DFT (PBE) gives tetragonal AlCo2Ni in I4/mmm a formation enthalpy of -0.25 eV/atom.